Simulation summary

With r2SCAN, we obtain for V6PtSb (Pm-3) a log-log slope of magnetic moment versus volume of 7.92 and a bulk modulus of elasticity of 179 GPa. With r2SCAN, we obtain for V4NiRu5 (P4/mmm, no. 123) an ε2 at 0.5 eV excluding the intraband (Drude) term of 123, an ε2 at 0.75 eV excluding the intraband (Drude) term of 78, an ε2 at 1 eV excluding the intraband (Drude) term of 53, an ε2 at 1.25 eV excluding the intraband (Drude) term of 40, an ε2 at 1.5 eV excluding the intraband (Drude) term of 42 and an ε2 at 2 eV excluding the intraband (Drude) term of 41. With r2SCAN+U, we obtain for InMoO4 (C2/c, no. 15) a slope of Eg versus pressure of -7.9 meV/GPa, a calculated ∂Eg/∂(ln V) of 1.18 eV, a calculated hydrostatic deformation potential of the lowest direct gap (dE/d ln V) of -0.64 eV, a log-log slope of magnetic moment versus volume of 0.23 and a bulk modulus of elasticity of 150 GPa. Calculations on Sc2IrAu (P4/mmm, no. 123) with r2SCAN yield an ε2 at 0.5 eV excluding the intraband (Drude) term of 38, an ε2 at 0.75 eV excluding the intraband (Drude) term of 29, an ε2 at 1 eV excluding the intraband (Drude) term of 17, an ε2 at 1.25 eV excluding the intraband (Drude) term of 15, an ε2 at 1.5 eV excluding the intraband (Drude) term of 16 and an ε2 at 2 eV excluding the intraband (Drude) term of 8.5. With r2SCAN+rVV10, we obtain for SrAuSb (P63/mmc) a compression modulus of 57 GPa. With r2SCAN shifted to the HSE06 gap + SOC, we obtain for Na2Bi(AsO4)(CO3) (P21/m, no. 11) an E_onset (direct absorption, α = 1/μm) of 4.35 eV, a calculated onset–gap separation (E_onset − E_gap) of 0.06 eV, an E_onset (direct absorption, α = 10/μm) of 4.45 eV, a linear absorption coefficient (direct transitions, 589 nm) of 0.00 per μm and a η_max of an ideal 0.5 μm thick solar cell (direct transitions only) of 0.0 %. With r2SCAN+rVV10 shifted to the HSE06 gap, we obtain for C12H10O2 (P21/c, no. 14) a principal refractive index at 589 nm (axis inclined 18° to c) of 1.67, a refractive index at 589 nm for light polarized along b of 1.88 and an index of refraction at 34° to the a-axis for a wavelength of 589 nm of 2.27. With r2SCAN+U, we obtain for RbPb2NpI8 (P2/m) a Np magnetic moment of 3.87 Bohr magnetons. Calculations on BaZn4Ge3 (P4/mmm) with r2SCAN yield a germanium 4p occupation number per atom of 3.9 and a Ge 4p-band center vs. EF (occupied states) of -3.01 eV. Calculations on BaLaMg2In2 (P-3m1, no. 164) with r2SCAN yield a L* value of 78, a redness (a*) of 2, a b* of -1 and a C* value in CIELAB color space of 2. With r2SCAN+rVV10, we obtain for CsLi2As (Pmmn, no. 59) a cesium 5p occupation number per atom of 5.9, a band center ε_5p − E_VBM of occupied Cs states of -9.80 eV, an arsenic 4s occupation number per atom of 1.7, a band center ε_4s − E_VBM of occupied As states of -9.17 eV, an arsenic 4p occupation number per atom of 4.9 and a band center ε_4p − E_VBM of occupied As states of -1.13 eV. Calculations on La2Ni4CuGa3 (P-4m2) with r2SCAN yield a plasma frequency of 4.25 eV, an rms electron group velocity at EF of 4.21 ×10⁵ m/s, a product of resistivity and mean free path of 11.8 ×10⁻¹⁶ Ω m², a lowest free-carrier plasma energy of 3.03 eV, an ωp,max of 4.75 eV and a ρ × λ (best axis) of 9.36 ×10⁻¹⁶ Ω m².